| Crystal | Case | Method | Remark | Result |
|---|---|---|---|---|
| Ru(0001) with a terrace Cl density of 4.0 per nm² | etch step *RuCl + *Cl → RuCl2(g) (the Ru is an adatom, and takes Cl from the terrace), 1.01 nm² cell | rev-vdW-DF2//r2SCAN+rVV10 | not checked against measurements; the product is barely a minimum | energy change of the surface reaction up to the adsorbed products, without desorption 0.48 eV |
| H-covered Si(001)-2×1 with rebonded SB steps | reaction H* + H* → H2(g) (recombinative desorption) at two neighbouring rebonded atoms at a step's foot (Ge-H and Ge-H), 4.73 nm² cell | RPBE//r2SCAN+rVV10 | not checked against measurements | ΔE_rxn (separated products) 1.35 eV; pre-desorption reaction energy (to adsorbed products) 1.37 eV; desorption energy of the gaseous product -0.02 eV |
| decomposition of adsorbed CH2NH to adsorbed CH2 and adsorbed NH on Hf/N-terminated HfN(100) | - | RPBE//rev-vdW-DF2 | not checked against measurements; the program warned about an electronic state | reaction energy with each species adsorbed separately 0.37 eV |
| reaction IrCl3* + Si* → IrCl2* + SiCl* on Si-terminated IrSi(011) (axes b < a < c) | - | RPBE//rev-vdW-DF2 | this method puts whole depositions too far uphill; a bond is so stretched that an adsorbate may be little more than its pieces | reaction energy with each species adsorbed separately -0.90 eV |
| the reaction CH3CH2CH2* → CH3CHCH2* + H* on Ni(111) | - | rev-vdW-DF2 | not checked against measurements | reaction energy with each species adsorbed separately -0.42 eV |
| amorphous HfO2 with 6.7 OH per nm² | reaction O-H* + Hf(NMe2)4 → O-Hf(NMe2)3* + HNMe2 (Hf(NMe2)4 = tetrakis(dimethylamido)hafnium) at a full inhibitor layer of hexanethiol (bound by HexSH + OH* → C6H13S* + H2O; 4.2 per nm²), less one molecule per cell,, 1.19 nm² cell | rev-vdW-DF2//r2SCAN+rVV10 | not checked against measurements; one patch of a glass that a learned potential made | reaction energy to the adsorbed products, relative to the separated reactants 0.56 eV |
| the reaction Mo((CH3)3CN)2(N(CH3)2)2* → Mo((CH3)3CN)2(CH3NCH2)(N(CH3)2)* + H* on Mo(321) | - | optB88-vdW//rev-vdW-DF2 | this method puts whole depositions too far uphill | reaction energy with each species adsorbed separately -1.33 eV |
| reaction between adsorbed Ti(CH3CH(CH3)O)(NH) and adsorbed atomic hydrogen giving adsorbed Ti(NH) and CH3CH(CH3)OH on the (100) surface of TiN terminated by nitrogen and titanium | - | optB88-vdW//rev-vdW-DF2 | this method puts whole depositions too far uphill | reaction energy with each species adsorbed separately 1.97 eV |
| Mo(NH3)Br2* decomposition to Mo(NH3)Br* + Br* over Mo/N-terminated β-Mo2N(001) | - | RPBE//rev-vdW-DF2 | this method puts whole depositions too far uphill | reaction energy with each species adsorbed separately 0.25 eV |
| Si(100)(2×1)-Cl, one Cl atop each dimer atom | etch step Cl(g) → Cl (on the site's own Si), with the surface's Ge-Si (the named bond) parted (the first reaction of Cl• near the Si-Ge back bond of (*Ge)(*Si)SiCl2; once the site has reacted with 1 Cl2; Ge in place of one of the site's Si neighbours), 1.18 nm² cell | HSE06-D3(BJ)//r2SCAN+rVV10 with a ωB97M-V cluster correction | not checked against measurements; includes the strain of a crowded layer; the path was followed in a higher electronic state; without the halogen atom's spin-orbit coupling | E(product) − E(separated reactants) -2.73 eV |
| SiI3CH2CHCH2(ads) → SiI2CH2CHCH2(ads) + I(ads) on Si-terminated PtSi(011) (axes b < a < c) | - | r2SCAN+rVV10//rev-vdW-DF2 | not checked against measurements | reaction energy with each species adsorbed separately -1.65 eV |
| amorphous Ta2O5 | reaction Ta-O + NH3 → Ta-NH2 + H-O of one molecule with one Ta-O bond, at one 2.07 Å bond picked as typical, with the attacked Ta bonded to 6 O, and the leaving O to 3 Ta at angles of 106° and 106° to the bond | r2SCAN+rVV10 | this method missed its lab check on reaction energies; a learned potential made the glass; other bonds change too; the search is unsure in glasses with a metal; the attacked bond doesn't fully break | reaction energy ΔE referenced to the isolated molecule and the bare glass, negative if favorable 1.46 eV |
| bare GaAs(110) | etch step (*AsF)(*F)GaF2 → the surface without it + GaF3(g) (GaF3 leaving; once the site has reacted with 3 F2), 1.35 nm² cell | rev-vdW-DF2//r2SCAN+rVV10 | not checked against measurements | ΔE_rxn (to separated products) 1.22 eV |
| reaction SiH4* → SiH3* + H* on Ru/Si-terminated CsCl-type RuSi(110) | - | r2SCAN+rVV10//rev-vdW-DF2 | not checked against measurements | reaction energy with each species adsorbed separately 0.05 eV |
| clean W(110) surface | reaction BuCN → C5H8N* + H* (by C-H scission; BuCN = pentanenitrile), 1.13 nm² cell | optB88-vdW//r2SCAN+rVV10 | not checked against measurements | reaction energy to the adsorbed products, relative to the separated reactants -3.62 eV |
| cyclo[C(O)CH2CHCHCHCH2CH2CH]_ads → cyclo[C(O)CH2CHCHCHCHCH2CH]_ads + H_ads at the copper (111) surface | - | r2SCAN+rVV10//rev-vdW-DF2 | not checked against measurements | reaction energy with each species adsorbed separately 0.14 eV |
| decomposition of adsorbed Al(CH2CHCH2)I to adsorbed AlI and adsorbed CH2CHCH2 on Al/Rh-terminated RhAl(110) | - | optB88-vdW//rev-vdW-DF2 | this method puts whole depositions too far uphill | reaction energy with each species adsorbed separately -0.25 eV |
| Pt(111) with 3.7 F per nm² on its terrace | etch step *PtF4 + *F → PtF5(g) (the Pt is an adatom, and takes F from the terrace), 1.07 nm² cell | rev-vdW-DF2//r2SCAN+rVV10 | not checked against measurements; its electronic state is in doubt; other bonds change too; the open-shell product is less sure | ΔE_rxn (to separated products) 3.48 eV; product desorption energy 3.46 eV; desorption energy of the gas-phase product from its most stable adsorbed configuration found 2.95 eV |
| reaction Si2H6* + F* → SiH3SiH2* + HF* on Si-terminated C54-TiSi2(111) | - | RPBE//rev-vdW-DF2 | not checked against measurements | reaction energy with each species adsorbed separately 0.73 eV |
| amorphous SiO2 with 4.1 OH/nm² | reaction O-H* + Hf(NMe2)4 → O-Hf(NMe2)3* + HNMe2 (Hf(NMe2)4 = tetrakis(dimethylamido)hafnium) at a full inhibitor layer of tris(dimethylamino)(methyl)silane (bound by SiMe(NMe2)3 + H* → SiC5H15N2* + C2H7N; 1.4 per nm²), less one molecule per cell,, 1.45 nm² cell | optB88-vdW//r2SCAN+rVV10 | not checked against measurements; one patch of a glass that a learned potential made; other bonds change too; the slab has a lower form | reaction energy to the adsorbed products, relative to the separated reactants -3.22 eV; energy of the separated products relative to the separated reactants -2.41 eV |
| loss of one Cl atom from adsorbed SiCl2I to the surface, forming SiClI* and Cl*, on Si-terminated WSi2(112) in the tetragonal phase | - | RPBE//rev-vdW-DF2 | not checked against measurements | reaction energy with each species adsorbed separately -0.29 eV |
| reaction Me-amd* → CH3CNCH3* + CH3N* on Ni/Si-terminated NiSi(111) | Me-amd: N,N'-dimethylacetamidinate | RPBE//rev-vdW-DF2 | not checked against measurements | reaction energy with each species adsorbed separately -0.49 eV |
| SiCl2N(CH3)2* → SiClN(CH3)2* + Cl* on the Si-terminated CoSi2(111) surface | - | r2SCAN+rVV10//rev-vdW-DF2 | not checked against measurements | reaction energy with each species adsorbed separately 0.23 eV |
| a-SiC:H (42 at.% H, Si40C44H60) | reaction Si-CH3 + H2 → Si-H + CH4 of one molecule with one Si-CH3 bond, at one 1.88 Å bond picked as typical, with the attacked Si bonded to 4 C, and the leaving C to 3 H and 1 Si at angles of 109°, 112° and 113° to the bond | rev-vdW-DF2 on r2SCAN+rVV10 geometries | the same calculation in r2SCAN+rVV10 missed its lab check on reaction energies; the glass is a bond-switching model | energy of reaction (referenced to the free gas and pristine glass, with the byproduct desorbed to the gas phase, negative when favorable) -0.11 eV |
| reaction AlH(CH3)2* + NiCl2* → AlH(CH3)2Cl* + NiCl* on the Al/Ni-terminated NiAl(110) surface | - | rev-vdW-DF2 | this method puts whole depositions too far uphill | reaction energy with each species adsorbed separately 0.56 eV |
| hydroxylated α-Al2O3(0001), with 15.3 bridging OH per nm² | reaction O-H* + Mo(NtBu)2(NMe2)2 → O-Mo(NtBu)2(NMe2)* + HNMe2 (first ligand exchange), 1.37 nm² cell | RPBE//r2SCAN+rVV10 | not checked against measurements; other bonds change too | overall reaction energy, from separated reactants to separated products 0.36 eV; energy change from separated reactants to products still adsorbed on the surface 2.07 eV |
| amorphous Si3N4 with NH2 and NH surface densities of 4.3 and 4.3 nm⁻² | etch step (*N)2(*NH)Si(NH2) + HF(g) → (*N)2SiF(NH2)···*NH2 (HF adding across the Si-N back bond (to *NH)), at the Si that starts bonded to N at 1.71, N at 1.71, N at 1.81 and N at 1.85 Å, 1.16 nm² cell | HSE06-D3(BJ)//r2SCAN+rVV10 | not checked against measurements; its edge-sharing tetrahedra may be unusually reactive; one patch of a glass that a learned potential made; one site of one small amorphous model; other bonds change too; the surface is metastable, as it has a lower form | E(product) − E(separated reactants) -2.67 eV |
| C2H2* → 2 CH* on Al/Co-terminated CoAl(110) | - | RPBE//rev-vdW-DF2 | not checked against measurements | reaction energy with each species adsorbed separately 0.26 eV |
| reaction AlH(CH3)2Cl* + RuCl(CO)3* → Ru(CH3)Cl(CO)3* + AlH(CH3)Cl* on the Al-terminated RuAl(100) surface | - | r2SCAN+rVV10//rev-vdW-DF2 | this method puts whole depositions too far uphill | reaction energy with each species adsorbed separately 0.93 eV |
| non-crystalline Na2Si2O5 | reaction Si-O + H2O → Si-OH + H-O of one molecule with one Si-O bond, lowest found in a search over such bonds | r2SCAN on r2SCAN+rVV10 geometries | the same calculation in r2SCAN+rVV10 missed its lab check on reaction energies; a learned potential made the glass; the search is unsure in glasses with a metal | reaction energy ΔE referenced to the isolated molecule and the bare glass, negative if favorable -1.24 eV |
| the reaction cyclo[C(O)CCHCHCHCCH2CH2]* → CCHCHCHCCH2CH2CO* on Rh(211) | - | rev-vdW-DF2 | not checked against measurements | reaction energy with each species adsorbed separately -0.37 eV |
| CH3CH(CH2)NCHCNC(CH2)CH3(ads) → CH3CH(CH2)NCHCNC(CH2)CH2(ads) + H(ads) on Ni-terminated δ-Ni2Si(100) (axes b < a < c) | - | RPBE//rev-vdW-DF2 | not checked against measurements | reaction energy with each species adsorbed separately 0.39 eV |